First-principles data

| crystal | case | method | remark | result |
|---|---|---|---|---|
| 3L-MoSe₂ in the AbA-BcB-AbA configuration | bottom-up stacking notation, uppercase anions | HSE06-D3(BJ) on r²SCAN+rVV10 geometries | not checked against measurements | electrostatic potential of the top vacuum region relative to the bottom one 0.0 mV; 2D sheet polarization normal to the plane (positive toward the top) 0.000 pC/m |
| AbA BcB-stacked parallel heterobilayer of MoSe₂ atop WSe₂ | stacking notation starts at the bottom, capitals mark anions, common in-plane lattice imposed on the layers | optB86b-vdW | not checked against measurements | electrostatic potential of the top vacuum region relative to the bottom one -91.2 mV; wavenumber of the rigid-layer shear mode 16.3 cm⁻¹; rigid-layer breathing mode frequency 27.3 cm⁻¹ |
| 5-layer stack of BN in Ab Ca Ac Ca Ac stacking | bottom-up stacking notation, uppercase anions | HSE06-D3(BJ) on r²SCAN+rVV10 geometries | not checked against measurements | electrostatic potential of the top vacuum region relative to the bottom one -114.5 mV; 2D sheet polarization normal to the plane (positive toward the top) -1.014 pC/m |
| two-layer SnSe₂ with antiparallel alignment and atomic planes ordered AbC AcB from bottom to top | +4% equibiaxial strain, bottom-up stacking notation, uppercase anions | rev-vdW-DF2 | not checked against measurements | electrostatic potential of the top vacuum region relative to the bottom one 44.2 mV; wavenumber of the rigid-layer shear mode 21.7 cm⁻¹; rigid-layer breathing mode frequency 30.4 cm⁻¹; V_top − V_bottom (mean electrostatic potential at each layer's atoms) 49.0 mV |
| 5-layer stack of MoS2 in AbA CaC AbA CaC AcA stacking | bottom-up stacking notation, uppercase anions | HSE06-D3(BJ) on r²SCAN+rVV10 geometries | not checked against measurements | electrostatic potential of the top vacuum region relative to the bottom one 50.7 mV; 2D sheet polarization normal to the plane (positive toward the top) 0.449 pC/m |
| an antiparallel bilayer of ZrSe2 on GaSe in AbbA CbA stacking | sites lettered from the bottom, anions in capitals, strained to a common lattice | HSE06-D3(BJ) on r²SCAN+rVV10 geometries | not checked against measurements | electrostatic potential of the top vacuum region relative to the bottom one -47.0 mV |
| a bilayer of WSSe (S-W-Se from the bottom) on MoSSe (Se-Mo-S from the bottom) midway between AbA BcB and AbA CaC stacking | sites lettered from the bottom, anions in capitals, strained to a common lattice | optB86b-vdW | not checked against measurements | electrostatic potential of the top vacuum region relative to the bottom one 12.9 mV |
| bilayer of MoSSe (Se-Mo-S from the bottom) on WSe2 midway between AbA BaB and AbA CbC stacking | stacking notation starts at the bottom, capitals mark anions, common in-plane lattice imposed on the layers | optB86b-vdW | not checked against measurements | electrostatic potential of the top vacuum region relative to the bottom one -770.1 mV |
| two-layer HfS₂ with antiparallel alignment and atomic planes ordered AbC AcB from bottom to top | P_⊥ = 4 GPa, sites bottom → top, anions uppercase | optB86b-vdW | not checked against measurements | electrostatic potential of the top vacuum region relative to the bottom one 42.7 mV; wavenumber of the rigid-layer shear mode 22.2 cm⁻¹; rigid-layer breathing mode frequency 52.1 cm⁻¹; V_top − V_bottom (mean electrostatic potential at each layer's atoms) 29.4 mV |
| a bilayer of H-WSTe (Te-W-S from the bottom) on WSe2 in AbA BaB stacking | sites lettered from the bottom, anions in capitals, strained to a common lattice | rev-vdW-DF2 | not checked against measurements | electrostatic potential of the top vacuum region relative to the bottom one -1300.0 mV; wavenumber of the rigid-layer shear mode 17.3 cm⁻¹; rigid-layer breathing mode frequency 26.7 cm⁻¹ |
| antiparallel bilayer of SnS2 on ZrS2 in AbC CbA stacking | stacking notation starts at the bottom, capitals mark anions, common in-plane lattice imposed on the layers | rev-vdW-DF2 | not checked against measurements | electrostatic potential of the top vacuum region relative to the bottom one 96.9 mV |
| an antiparallel bilayer of PtSe2 on HfS2 in AbC CbA stacking | sites lettered from the bottom, anions in capitals, strained to a common lattice | rev-vdW-DF2 | not checked against measurements | electrostatic potential of the top vacuum region relative to the bottom one 155.7 mV |